Simulation summary

* tetragonal In1 S4 Sb1 (space group I-4, tetragonal): AFQMC on cohesion (with the RPA's size correction) auxiliary-field QMC cohesive energy E_coh 3.23 eV atom⁻¹, ratio of the correlation contribution to the total cohesive energy 51.9 %